Relaxed structures from a DFT study of these cases:
- Mo(CO)6 adsorbed on a full inhibitor layer of 3-hexyne (bound by hexyne → C6H9* + ½ H2; 2.8 per nm²) on bare TiN(100)
- the reaction Mo(CO)6 → Mo(CO)5* + CO* at a full inhibitor layer of 3-hexyne (bound by hexyne → C6H9* + ½ H2; 2.8 per nm²) on bare TiN(100)
- Mo(CO)6 adsorbed on a full inhibitor layer of 3-hexyne (bound by hexyne → C6H9* + ½ H2; 2.8 per nm²), less one molecule per cell, on bare TiN(100)

They can include metastable forms and reference structures, such as a clean host or a free molecule. Learned potentials proposed many of the starting structures, and made any amorphous part.

A slab (C30H45N80Ti80), relaxed in r2SCAN+rVV10 with the first 80 atoms held:
235
Lattice="13.3585 0 0 0 13.3585 0 0 0 25" pbc="T T F"
N 0 0 6
N 6.679 0 6
Ti 4.676 0.668 6
Ti 11.355 0.668 6
N 2.672 1.336 6
N 9.351 1.336 6
Ti 0.668 2.004 6
Ti 7.347 2.004 6
N 5.343 2.672 6
N 12.023 2.672 6
Ti 3.34 3.34 6
Ti 10.019 3.34 6
N 1.336 4.008 6
N 8.015 4.008 6
Ti 6.011 4.676 6
Ti 12.691 4.676 6
N 4.008 5.343 6
N 10.687 5.343 6
Ti 2.004 6.011 6
Ti 8.683 6.011 6
N 0 6.679 6
N 6.679 6.679 6
Ti 4.676 7.347 6
Ti 11.355 7.347 6
N 2.672 8.015 6
N 9.351 8.015 6
Ti 0.668 8.683 6
Ti 7.347 8.683 6
N 5.343 9.351 6
N 12.023 9.351 6
Ti 3.34 10.019 6
Ti 10.019 10.019 6
N 1.336 10.687 6
N 8.015 10.687 6
Ti 6.011 11.355 6
Ti 12.691 11.355 6
N 4.008 12.023 6
N 10.687 12.023 6
Ti 2.004 12.691 6
Ti 8.683 12.691 6
Ti 0 0 8.112
Ti 6.679 0 8.112
N 4.676 0.668 8.112
N 11.355 0.668 8.112
Ti 2.672 1.336 8.112
Ti 9.351 1.336 8.112
N 0.668 2.004 8.112
N 7.347 2.004 8.112
Ti 5.343 2.672 8.112
Ti 12.023 2.672 8.112
N 3.34 3.34 8.112
N 10.019 3.34 8.112
Ti 1.336 4.008 8.112
Ti 8.015 4.008 8.112
N 6.011 4.676 8.112
N 12.691 4.676 8.112
Ti 4.008 5.343 8.112
Ti 10.687 5.343 8.112
N 2.004 6.011 8.112
N 8.683 6.011 8.112
Ti 0 6.679 8.112
Ti 6.679 6.679 8.112
N 4.676 7.347 8.112
N 11.355 7.347 8.112
Ti 2.672 8.015 8.112
Ti 9.351 8.015 8.112
N 0.668 8.683 8.112
N 7.347 8.683 8.112
Ti 5.343 9.351 8.112
Ti 12.023 9.351 8.112
N 3.34 10.019 8.112
N 10.019 10.019 8.112
Ti 1.336 10.687 8.112
Ti 8.015 10.687 8.112
N 6.011 11.355 8.112
N 12.691 11.355 8.112
Ti 4.008 12.023 8.112
Ti 10.687 12.023 8.112
N 2.004 12.691 8.112
N 8.683 12.691 8.112
N 13.348 0.002 10.243
Ti 4.697 0.661 10.214
Ti 11.33 0.7 10.245
N 2.67 1.334 10.234
Ti 0.644 2.005 10.218
Ti 7.374 1.987 10.224
N 5.352 2.676 10.237
Ti 10.044 3.333 10.243
Ti 3.345 3.36 10.216
N 1.334 4.014 10.24
N 8.017 4.009 10.246
Ti 5.988 4.708 10.224
Ti 12.666 4.658 10.224
Ti 2.036 6.025 10.246
Ti 8.687 6.016 10.249
N 0.009 6.678 10.239
Ti 11.355 7.326 10.236
N 9.345 8.012 10.245
Ti 0.692 8.709 10.21
Ti 7.318 8.673 10.244
N 12.019 9.348 10.235
Ti 3.346 9.999 10.247
Ti 9.99 10.019 10.224
N 1.346 10.688 10.24
N 8.015 10.681 10.244
Ti 6.033 11.342 10.236
Ti 12.714 11.352 10.221
N 4.013 12.018 10.24
N 10.687 12.027 10.244
Ti 1.994 12.664 10.221
Ti 8.663 12.703 10.232
N 6.676 13.356 10.239
N 9.35 1.336 10.261
N 12.023 2.667 10.251
N 10.682 5.34 10.258
N 4.005 5.352 10.252
N 6.679 6.68 10.263
Ti 4.68 7.356 10.262
N 2.675 8.016 10.259
N 5.341 9.353 10.261
Ti 0.001 -0.001 12.235
Ti 2.675 1.334 12.211
Ti 5.341 2.67 12.221
Ti 1.337 4.003 12.227
Ti 8.017 4.016 12.228
Ti 13.356 6.681 12.236
Ti 9.359 8.002 12.243
Ti 12.023 9.354 12.215
Ti 4.003 12.026 12.23
Ti 10.691 12.023 12.222
Ti 6.668 0.007 12.347
N 4.658 0.677 12.338
N 0.683 1.995 12.346
N 7.332 2.029 12.316
N 9.992 3.328 12.346
N 6.025 4.653 12.311
N 12.718 4.692 12.305
N 0.637 8.682 12.275
N 7.36 8.663 12.329
N 3.363 10.032 12.333
N 10.035 10.014 12.339
Ti 8.024 10.675 12.331
N 6.008 11.383 12.299
N 8.696 12.666 12.318
N 11.353 0.657 12.394
Ti 9.321 1.322 12.436
Ti 12.039 2.68 12.408
N 3.333 3.32 12.356
Ti 4.005 5.318 12.404
Ti 10.713 5.328 12.367
N 2.002 6.003 12.355
N 8.682 6.003 12.382
Ti 6.643 6.667 12.39
N 4.663 7.379 12.362
N 11.363 7.355 12.386
Ti 2.657 8.036 12.356
Ti 1.331 10.705 12.396
N 12.681 11.357 12.377
N 2.006 12.706 12.37
Ti 5.354 9.39 12.472
H 0.862 6.235 14.523
C 12.151 2.87 14.641
C 4.148 5.182 14.649
C 1.471 10.586 14.623
C 6.456 0.024 14.667
C 8.87 1.055 14.746
C 5.724 9.733 14.697
H 4.58 12.363 14.74
C 7.634 0.412 14.762
C 11.538 3.97 14.827
H 9.722 4.904 14.752
C 10.79 5.097 14.835
C 5.195 5.875 14.828
C 6.372 6.554 14.824
C 2.057 8.049 14.779
H 9.034 8.439 14.805
C 1.85 9.384 14.811
C 6.939 10.148 14.786
C 8.244 10.451 14.83
H 4.142 1.478 14.911
H 6.297 7.641 14.877
H 13.303 7.732 14.863
H 8.522 11.498 14.943
H 9.71 0.413 15.033
H 3.042 7.631 14.973
H 10.274 9.703 14.955
H 12.385 0.799 15.066
H 1.293 1.865 15.147
H 8.03 3.004 15.097
H 2.119 4.75 15.133
C 0.86 7.181 15.082
H 11.119 7.242 15.092
H 8.486 6.436 15.216
C 9.262 9.417 15.249
H 0.204 12.131 15.303
H 1.895 12.53 15.327
H 7.636 4.901 15.407
C 5.211 13.009 15.368
C 8.785 2.35 15.547
H 3.25 3.498 15.524
C 3.12 4.586 15.547
C 12.529 1.761 15.573
H 9.736 2.87 15.559
C 7.561 5.978 15.557
C 1.191 11.718 15.552
C 11.141 6.312 15.665
C 4.42 0.888 15.79
H 4.424 8.541 15.889
C 4.892 9.527 15.94
H 4.055 10.233 15.921
C 0.628 1.889 16.014
H 12.129 6.207 16.105
H 0.81 6.896 16.139
H 5.45 12.401 16.246
H 3.507 0.606 16.319
H 9.255 9.261 16.333
H 5.019 1.526 16.442
H 11.878 1.749 16.455
H 0.789 2.837 16.53
H 10.428 6.418 16.488
H 8.47 2.181 16.584
H 7.487 6.148 16.638
H 0.908 1.076 16.687
C 3.181 5.084 16.988
H 3.049 6.167 17.029
C 1.247 11.359 17.033
H 6.435 8.858 17.298
C 5.663 9.631 17.25
H 0.519 10.579 17.266
H 6.165 10.596 17.348
H 2.235 10.979 17.301
H 4.153 4.852 17.427
H 2.406 4.619 17.602
H 1.031 12.225 17.664
H 5 9.501 18.109

A slab (C30H36MoN80O6Ti80), relaxed in r2SCAN+rVV10 with the first 80 atoms held:
233
Lattice="13.3585 0 0 0 13.3585 0 0 0 27.5" pbc="T T F"
N 0 0 6
N 6.679 0 6
Ti 4.676 0.668 6
Ti 11.355 0.668 6
N 2.672 1.336 6
N 9.351 1.336 6
Ti 0.668 2.004 6
Ti 7.347 2.004 6
N 5.343 2.672 6
N 12.023 2.672 6
Ti 3.34 3.34 6
Ti 10.019 3.34 6
N 1.336 4.008 6
N 8.015 4.008 6
Ti 6.011 4.676 6
Ti 12.691 4.676 6
N 4.008 5.343 6
N 10.687 5.343 6
Ti 2.004 6.011 6
Ti 8.683 6.011 6
N 0 6.679 6
N 6.679 6.679 6
Ti 4.676 7.347 6
Ti 11.355 7.347 6
N 2.672 8.015 6
N 9.351 8.015 6
Ti 0.668 8.683 6
Ti 7.347 8.683 6
N 5.343 9.351 6
N 12.023 9.351 6
Ti 3.34 10.019 6
Ti 10.019 10.019 6
N 1.336 10.687 6
N 8.015 10.687 6
Ti 6.011 11.355 6
Ti 12.691 11.355 6
N 4.008 12.023 6
N 10.687 12.023 6
Ti 2.004 12.691 6
Ti 8.683 12.691 6
Ti 0 0 8.112
Ti 6.679 0 8.112
N 4.676 0.668 8.112
N 11.355 0.668 8.112
Ti 2.672 1.336 8.112
Ti 9.351 1.336 8.112
N 0.668 2.004 8.112
N 7.347 2.004 8.112
Ti 5.343 2.672 8.112
Ti 12.023 2.672 8.112
N 3.34 3.34 8.112
N 10.019 3.34 8.112
Ti 1.336 4.008 8.112
Ti 8.015 4.008 8.112
N 6.011 4.676 8.112
N 12.691 4.676 8.112
Ti 4.008 5.343 8.112
Ti 10.687 5.343 8.112
N 2.004 6.011 8.112
N 8.683 6.011 8.112
Ti 0 6.679 8.112
Ti 6.679 6.679 8.112
N 4.676 7.347 8.112
N 11.355 7.347 8.112
Ti 2.672 8.015 8.112
Ti 9.351 8.015 8.112
N 0.668 8.683 8.112
N 7.347 8.683 8.112
Ti 5.343 9.351 8.112
Ti 12.023 9.351 8.112
N 3.34 10.019 8.112
N 10.019 10.019 8.112
Ti 1.336 10.687 8.112
Ti 8.015 10.687 8.112
N 6.011 11.355 8.112
N 12.691 11.355 8.112
Ti 4.008 12.023 8.112
Ti 10.687 12.023 8.112
N 2.004 12.691 8.112
N 8.683 12.691 8.112
N 6.678 0 10.243
N 13.348 0.001 10.239
Ti 4.701 0.658 10.218
Ti 11.331 0.693 10.242
N 2.673 1.337 10.231
Ti 0.648 2.014 10.215
Ti 7.372 1.986 10.224
N 5.352 2.674 10.235
N 12.024 2.669 10.249
Ti 10.044 3.337 10.24
Ti 3.349 3.36 10.212
N 1.333 4.013 10.235
N 8.018 4.009 10.243
Ti 5.991 4.705 10.218
Ti 12.659 4.669 10.214
N 4.006 5.349 10.243
Ti 2.031 6.009 10.23
Ti 8.693 6.013 10.247
N 0.008 6.682 10.243
Ti 4.696 7.341 10.237
Ti 11.353 7.341 10.24
N 2.672 8.018 10.249
Ti 0.655 8.713 10.236
Ti 7.321 8.68 10.241
N 12.014 9.35 10.243
N 5.34 9.353 10.246
Ti 3.355 10.013 10.236
N 1.341 10.686 10.241
Ti 12.694 11.339 10.238
Ti 6.034 11.354 10.235
N 4.013 12.021 10.239
Ti 1.996 12.675 10.216
Ti 8.657 12.693 10.235
N 9.351 1.334 10.256
N 10.682 5.343 10.257
N 6.689 6.678 10.257
N 9.344 8.014 10.253
Ti 10.01 10.016 10.25
N 8.017 10.679 10.259
N 10.681 12.026 10.25
Ti 0 0.003 12.223
Ti 2.672 1.339 12.207
Ti 5.344 2.672 12.22
Ti 1.34 4.013 12.221
Ti 8.022 4.021 12.228
Ti 0.004 6.687 12.227
Ti 2.673 8.012 12.24
Ti 9.349 8 12.25
Ti 4.011 12.033 12.229
Ti 10.682 12.031 12.241
N 0.691 2 12.33
N 7.339 2.036 12.307
N 3.333 3.326 12.343
N 6.025 4.65 12.298
N 12.721 4.695 12.288
N 4.663 7.364 12.339
N 7.351 8.657 12.327
Ti 12.022 9.355 12.305
Ti 1.347 10.708 12.296
N 6.002 11.382 12.318
N 8.684 12.671 12.329
Ti 6.673 0.016 12.381
N 4.659 0.68 12.352
N 11.359 0.664 12.376
Ti 9.325 1.333 12.384
Ti 12.04 2.666 12.369
N 10.001 3.328 12.351
Ti 4.001 5.325 12.388
Ti 10.714 5.309 12.411
N 1.997 6.015 12.378
N 8.689 6.002 12.378
Ti 6.637 6.662 12.384
N 11.357 7.338 12.366
N 0.681 8.672 12.369
Ti 5.332 9.361 12.401
N 3.337 10.028 12.359
N 10.012 10.016 12.365
Ti 7.99 10.676 12.373
N 12.68 11.381 12.362
N 2.009 12.713 12.358
O 12.09 9.363 14.495
O 1.388 10.882 14.538
C 6.627 0.224 14.647
C 4.096 5.188 14.648
C 5.393 9.511 14.638
C 12.453 2.782 14.67
C 11.015 4.98 14.749
C 7.785 0.697 14.824
C 9.098 1.082 14.788
C 11.737 3.798 14.804
C 5.187 5.801 14.817
C 6.428 6.369 14.792
H 8.823 8.456 14.832
C 6.555 9.986 14.824
C 7.847 10.396 14.832
H 9.987 12.459 14.838
H 3.654 2.496 14.873
H 7.63 4.557 14.898
H 0.989 1.969 15.032
H 9.312 2.125 15.031
H 2.112 4.474 15.033
H 12.662 6.394 14.953
H 6.469 7.437 15.013
H 8.016 11.453 15.04
H 11.132 0.429 15.088
H 13.074 0.793 15.109
H 9.981 4.843 15.061
H 8.525 6.067 15.141
H 9.901 9.83 15.118
H 5.117 12.19 15.119
H 4.625 0.505 15.239
H 11.063 7.085 15.236
H 3.875 8.166 15.25
C 10.124 0.086 15.306
C 7.584 5.56 15.346
C 8.911 9.436 15.324
C 13.321 1.826 15.392
C 11.674 6.196 15.391
C 3.1 4.491 15.514
H 3.492 9.856 15.469
C 5.451 13.178 15.463
C 4.299 9.124 15.576
C 12.428 9.476 15.604
C 1.085 10.65 15.638
C 3.554 3.06 15.805
H 4.529 3.059 16.297
H 2.841 2.542 16.45
H 7.507 5.41 16.429
H 8.832 9.244 16.401
H 10.04 13.287 16.386
H 2.97 5.028 16.456
H 11.828 6.07 16.47
O 1.673 7.113 16.789
C 13.27 1.978 16.909
C 1.147 8.112 16.966
C 4.735 9.031 17.035
C 5.712 13.133 16.965
H 5.522 8.283 17.149
H 0.213 2.988 17.194
H 6.499 12.412 17.192
H 6.035 0.752 17.33
H 12.258 1.81 17.281
Mo 0.154 9.873 17.269
H 0.58 1.266 17.398
H 5.127 9.99 17.382
H 4.812 12.842 17.511
H 3.904 8.747 17.684
C 12.471 11.584 17.758
O 11.89 12.505 18.103
C 12.296 8.86 18.585
C 1.575 10.429 18.655
O 11.594 8.273 19.27
O 2.39 10.761 19.385

A slab (C30H36MoN80O6Ti80), relaxed in r2SCAN+rVV10 with the first 80 atoms held:
233
Lattice="13.3585 0 0 0 13.3585 0 0 0 27.5" pbc="T T F"
N 0 0 6
N 6.679 0 6
Ti 4.676 0.668 6
Ti 11.355 0.668 6
N 2.672 1.336 6
N 9.351 1.336 6
Ti 0.668 2.004 6
Ti 7.347 2.004 6
N 5.343 2.672 6
N 12.023 2.672 6
Ti 3.34 3.34 6
Ti 10.019 3.34 6
N 1.336 4.008 6
N 8.015 4.008 6
Ti 6.011 4.676 6
Ti 12.691 4.676 6
N 4.008 5.343 6
N 10.687 5.343 6
Ti 2.004 6.011 6
Ti 8.683 6.011 6
N 0 6.679 6
N 6.679 6.679 6
Ti 4.676 7.347 6
Ti 11.355 7.347 6
N 2.672 8.015 6
N 9.351 8.015 6
Ti 0.668 8.683 6
Ti 7.347 8.683 6
N 5.343 9.351 6
N 12.023 9.351 6
Ti 3.34 10.019 6
Ti 10.019 10.019 6
N 1.336 10.687 6
N 8.015 10.687 6
Ti 6.011 11.355 6
Ti 12.691 11.355 6
N 4.008 12.023 6
N 10.687 12.023 6
Ti 2.004 12.691 6
Ti 8.683 12.691 6
Ti 0 0 8.112
Ti 6.679 0 8.112
N 4.676 0.668 8.112
N 11.355 0.668 8.112
Ti 2.672 1.336 8.112
Ti 9.351 1.336 8.112
N 0.668 2.004 8.112
N 7.347 2.004 8.112
Ti 5.343 2.672 8.112
Ti 12.023 2.672 8.112
N 3.34 3.34 8.112
N 10.019 3.34 8.112
Ti 1.336 4.008 8.112
Ti 8.015 4.008 8.112
N 6.011 4.676 8.112
N 12.691 4.676 8.112
Ti 4.008 5.343 8.112
Ti 10.687 5.343 8.112
N 2.004 6.011 8.112
N 8.683 6.011 8.112
Ti 0 6.679 8.112
Ti 6.679 6.679 8.112
N 4.676 7.347 8.112
N 11.355 7.347 8.112
Ti 2.672 8.015 8.112
Ti 9.351 8.015 8.112
N 0.668 8.683 8.112
N 7.347 8.683 8.112
Ti 5.343 9.351 8.112
Ti 12.023 9.351 8.112
N 3.34 10.019 8.112
N 10.019 10.019 8.112
Ti 1.336 10.687 8.112
Ti 8.015 10.687 8.112
N 6.011 11.355 8.112
N 12.691 11.355 8.112
Ti 4.008 12.023 8.112
Ti 10.687 12.023 8.112
N 2.004 12.691 8.112
N 8.683 12.691 8.112
N 6.678 0 10.242
Ti 4.705 0.657 10.217
N 2.674 1.335 10.235
Ti 0.641 1.991 10.227
Ti 7.367 1.989 10.219
N 5.35 2.676 10.235
Ti 10.051 3.334 10.24
Ti 3.348 3.364 10.211
N 1.334 4.01 10.24
N 8.018 4.007 10.241
Ti 5.987 4.707 10.222
Ti 12.664 4.659 10.214
N 10.681 5.338 10.249
N 4.005 5.353 10.246
Ti 2.037 6.024 10.238
Ti 8.687 6.011 10.24
N 0.008 6.68 10.238
Ti 11.348 7.329 10.221
N 9.339 8.012 10.246
Ti 0.67 8.718 10.229
Ti 7.312 8.68 10.244
N 12.013 9.347 10.236
Ti 9.999 10.019 10.235
N 8.016 10.681 10.25
Ti 6.038 11.348 10.239
Ti 12.715 11.344 10.238
N 4.011 12.016 10.249
N 10.682 12.027 10.246
Ti 1.984 12.66 10.22
Ti 8.653 12.7 10.232
Ti 11.356 0.686 10.253
N 9.359 1.334 10.253
N 12.028 2.665 10.26
N 6.683 6.679 10.258
Ti 4.685 7.352 10.252
N 2.673 8.018 10.253
N 5.336 9.355 10.262
Ti 3.346 10.003 10.258
N 1.342 10.688 10.271
N 13.352 13.354 10.253
Ti 2.675 1.34 12.209
Ti 5.343 2.672 12.223
Ti 1.341 4.007 12.227
Ti 8.02 4.018 12.224
Ti 13.356 6.677 12.215
Ti 9.34 7.997 12.237
Ti 4.027 12.027 12.236
Ti 10.685 12.025 12.234
Ti -0.001 0.024 12.348
N 4.666 0.676 12.345
N 7.346 2.039 12.289
N 10.002 3.329 12.346
N 6.024 4.646 12.306
N 12.718 4.698 12.28
N 11.349 7.331 12.337
N 4.67 7.369 12.341
Ti 2.671 8.007 12.313
N 0.652 8.673 12.335
N 7.357 8.659 12.332
Ti 11.991 9.329 12.27
N 10.01 10.009 12.345
N 12.631 11.336 12.29
N 6.007 11.387 12.319
N 2.051 12.726 12.281
N 8.687 12.679 12.324
Ti 6.681 0.029 12.393
N 11.358 0.662 12.384
Ti 9.341 1.333 12.367
N 0.697 1.998 12.35
Ti 12.052 2.673 12.408
N 3.338 3.327 12.355
Ti 3.999 5.32 12.397
Ti 10.705 5.313 12.398
N 1.989 6.004 12.355
N 8.685 6 12.374
Ti 6.642 6.657 12.389
N 3.342 10.03 12.394
Ti 8.002 10.687 12.357
Ti 5.346 9.355 12.472
Ti 1.327 10.711 12.466
C 0.8 11.684 14.339
O 0.292 12.81 14.38
O 11.926 9.192 14.472
C 6.7 0.354 14.621
C 4.044 5.332 14.641
O 2.4 7.979 14.568
C 12.496 2.932 14.705
C 10.937 5.042 14.722
C 5.629 9.554 14.679
C 7.879 0.783 14.812
C 9.188 1.151 14.797
H 4.462 1.946 14.821
C 11.696 3.894 14.788
C 5.181 5.864 14.804
C 6.444 6.373 14.786
C 6.772 10.123 14.779
C 8.023 10.596 14.845
H 7.657 4.568 14.921
H 6.526 7.451 14.936
H 9.135 8.731 14.944
H 10.113 12.546 14.885
H 9.408 2.209 14.957
H 9.896 4.872 14.986
H 12.544 6.486 15.006
H 8.139 11.672 14.969
H 4.809 12.808 15.024
H 11.24 0.535 15.053
H 1.025 2.101 15.145
H 1.975 5.339 15.094
H 10.929 7.147 15.234
C 1.928 8.867 15.17
C 12.758 9.547 15.217
H 10.093 10.181 15.246
C 10.243 0.19 15.314
H 8.508 6.086 15.271
C 7.564 5.558 15.392
C 11.544 6.264 15.4
C 9.122 9.726 15.406
C 5.503 0.156 15.494
H 2.81 3.861 15.514
C 2.908 4.955 15.528
C 0.034 2.171 15.613
H 13.064 1.137 15.699
C 4.78 1.477 15.759
H 4.512 8.151 15.814
C 4.833 9.192 15.903
H 3.912 9.775 15.892
Mo 0.939 10.28 16.164
H 5.434 2.184 16.273
H 10.193 0.071 16.4
H 3.889 1.316 16.37
H 5.795 13.06 16.445
H 7.414 5.376 16.462
H 11.655 6.123 16.481
H 8.989 9.573 16.482
C 2.539 11.444 16.795
H 0.443 3.848 16.924
C 0.133 2.805 16.997
C 3.061 5.454 16.962
H 3.123 6.544 16.982
C 13.117 11.711 17.083
C 5.557 9.402 17.225
O 3.349 12.158 17.176
H 6.45 8.774 17.281
H 5.873 10.442 17.34
H 3.976 5.059 17.408
H 12.523 2.777 17.498
H 0.855 2.271 17.618
H 2.218 5.151 17.585
O 12.453 12.512 17.554
C 0.878 9.104 17.806
H 4.91 9.147 18.067
O 0.805 8.416 18.722

A slab (C30H36MoN80O6Ti80), relaxed in r2SCAN+rVV10 with the first 80 atoms held:
233
Lattice="13.3585 0 0 0 13.3585 0 0 0 27.5" pbc="T T F"
N 0 0 6
N 6.679 0 6
Ti 4.676 0.668 6
Ti 11.355 0.668 6
N 2.672 1.336 6
N 9.351 1.336 6
Ti 0.668 2.004 6
Ti 7.347 2.004 6
N 5.343 2.672 6
N 12.023 2.672 6
Ti 3.34 3.34 6
Ti 10.019 3.34 6
N 1.336 4.008 6
N 8.015 4.008 6
Ti 6.011 4.676 6
Ti 12.691 4.676 6
N 4.008 5.343 6
N 10.687 5.343 6
Ti 2.004 6.011 6
Ti 8.683 6.011 6
N 0 6.679 6
N 6.679 6.679 6
Ti 4.676 7.347 6
Ti 11.355 7.347 6
N 2.672 8.015 6
N 9.351 8.015 6
Ti 0.668 8.683 6
Ti 7.347 8.683 6
N 5.343 9.351 6
N 12.023 9.351 6
Ti 3.34 10.019 6
Ti 10.019 10.019 6
N 1.336 10.687 6
N 8.015 10.687 6
Ti 6.011 11.355 6
Ti 12.691 11.355 6
N 4.008 12.023 6
N 10.687 12.023 6
Ti 2.004 12.691 6
Ti 8.683 12.691 6
Ti 0 0 8.112
Ti 6.679 0 8.112
N 4.676 0.668 8.112
N 11.355 0.668 8.112
Ti 2.672 1.336 8.112
Ti 9.351 1.336 8.112
N 0.668 2.004 8.112
N 7.347 2.004 8.112
Ti 5.343 2.672 8.112
Ti 12.023 2.672 8.112
N 3.34 3.34 8.112
N 10.019 3.34 8.112
Ti 1.336 4.008 8.112
Ti 8.015 4.008 8.112
N 6.011 4.676 8.112
N 12.691 4.676 8.112
Ti 4.008 5.343 8.112
Ti 10.687 5.343 8.112
N 2.004 6.011 8.112
N 8.683 6.011 8.112
Ti 0 6.679 8.112
Ti 6.679 6.679 8.112
N 4.676 7.347 8.112
N 11.355 7.347 8.112
Ti 2.672 8.015 8.112
Ti 9.351 8.015 8.112
N 0.668 8.683 8.112
N 7.347 8.683 8.112
Ti 5.343 9.351 8.112
Ti 12.023 9.351 8.112
N 3.34 10.019 8.112
N 10.019 10.019 8.112
Ti 1.336 10.687 8.112
Ti 8.015 10.687 8.112
N 6.011 11.355 8.112
N 12.691 11.355 8.112
Ti 4.008 12.023 8.112
Ti 10.687 12.023 8.112
N 2.004 12.691 8.112
N 8.683 12.691 8.112
N 6.679 0.001 10.242
Ti 4.705 0.657 10.217
N 2.675 1.335 10.234
Ti 0.641 1.991 10.227
Ti 7.367 1.989 10.219
N 5.351 2.676 10.235
Ti 10.051 3.335 10.24
Ti 3.349 3.364 10.211
N 1.335 4.01 10.239
N 8.018 4.007 10.24
Ti 5.987 4.707 10.222
Ti 12.664 4.659 10.213
N 10.681 5.338 10.248
N 4.005 5.353 10.246
Ti 2.038 6.024 10.237
Ti 8.688 6.011 10.24
N 0.008 6.68 10.237
Ti 11.348 7.328 10.221
N 9.338 8.012 10.245
Ti 0.671 8.719 10.23
Ti 7.312 8.68 10.244
N 12.013 9.347 10.236
Ti 9.999 10.019 10.235
N 8.017 10.681 10.25
Ti 6.038 11.348 10.239
Ti 12.716 11.343 10.238
N 4.011 12.016 10.25
N 10.682 12.027 10.246
Ti 1.985 12.659 10.22
Ti 8.653 12.699 10.232
Ti 11.357 0.686 10.253
N 9.359 1.334 10.253
N 12.028 2.666 10.26
N 6.683 6.679 10.258
Ti 4.685 7.353 10.252
N 2.673 8.018 10.252
N 5.336 9.355 10.262
Ti 3.345 10.003 10.26
N 1.343 10.688 10.273
N 13.353 13.354 10.253
Ti 2.676 1.339 12.209
Ti 5.343 2.673 12.223
Ti 1.341 4.006 12.227
Ti 8.02 4.018 12.224
Ti 13.357 6.675 12.215
Ti 9.339 7.997 12.237
Ti 4.028 12.026 12.236
Ti 10.686 12.023 12.233
Ti 13.356 0.028 12.346
N 4.667 0.676 12.346
N 0.697 1.999 12.35
N 7.346 2.04 12.287
N 10.002 3.33 12.344
N 6.024 4.646 12.307
N 12.718 4.698 12.28
N 11.349 7.33 12.336
N 4.671 7.369 12.34
Ti 2.673 8.008 12.311
N 0.651 8.671 12.335
N 7.357 8.659 12.333
Ti 11.99 9.326 12.269
N 10.01 10.009 12.344
N 12.63 11.335 12.294
N 6.007 11.388 12.32
N 2.052 12.727 12.281
N 8.688 12.679 12.325
Ti 6.68 0.03 12.397
N 11.357 0.662 12.383
Ti 9.342 1.331 12.364
Ti 12.052 2.675 12.406
N 3.338 3.327 12.355
Ti 3.998 5.319 12.398
Ti 10.704 5.314 12.399
N 1.989 6.004 12.355
N 8.685 6 12.373
Ti 6.642 6.657 12.388
N 3.343 10.03 12.392
Ti 8.002 10.688 12.358
Ti 5.347 9.355 12.475
Ti 1.323 10.717 12.478
C 0.79 11.705 14.334
O 0.288 12.832 14.379
O 11.92 9.174 14.477
C 6.711 0.367 14.617
C 4.048 5.335 14.64
O 2.422 7.979 14.56
C 12.503 2.931 14.711
C 10.933 5.033 14.716
C 5.629 9.557 14.684
C 7.89 0.8 14.814
C 9.195 1.172 14.808
H 4.463 1.959 14.805
C 11.698 3.887 14.785
C 5.185 5.867 14.804
C 6.448 6.375 14.789
C 6.772 10.128 14.778
C 8.023 10.605 14.84
H 9.411 2.234 14.944
H 7.654 4.567 14.928
H 6.532 7.454 14.936
H 11.247 0.536 15.018
H 9.892 4.855 14.978
H 12.53 6.483 15.016
H 9.13 8.739 14.956
H 8.133 11.681 14.963
H 10.09 12.562 14.972
H 1.027 2.079 15.144
H 1.982 5.354 15.104
C 1.944 8.877 15.144
H 4.823 12.831 15.052
H 10.911 7.133 15.246
C 12.762 9.536 15.205
H 10.095 10.19 15.23
C 10.256 0.225 15.336
H 8.514 6.083 15.264
C 7.569 5.56 15.394
C 11.531 6.253 15.407
C 9.124 9.74 15.405
C 5.52 0.187 15.503
H 2.81 3.871 15.519
C 2.915 4.964 15.533
C 0.042 2.176 15.621
H 13.055 1.15 15.737
C 4.8 1.513 15.749
H 4.529 8.154 15.835
C 4.841 9.198 15.914
H 3.916 9.773 15.904
Mo 0.947 10.285 16.134
H 5.463 2.233 16.233
H 10.248 0.173 16.429
H 3.92 1.368 16.38
H 7.424 5.386 16.465
H 11.64 6.103 16.486
H 9.001 9.603 16.484
H 5.819 13.11 16.462
C 2.532 11.471 16.761
H 0.486 3.88 16.886
C 0.168 2.841 16.989
C 3.08 5.461 16.967
H 3.148 6.55 16.986
C 13.104 11.685 17.074
O 3.331 12.196 17.144
C 5.57 9.427 17.231
H 6.469 8.807 17.289
H 5.877 10.47 17.334
H 3.996 5.06 17.406
H 12.564 2.835 17.504
H 0.894 2.315 17.613
H 2.239 5.163 17.595
O 12.425 12.464 17.562
C 0.915 9.102 17.773
H 4.929 9.175 18.078
O 0.872 8.399 18.679
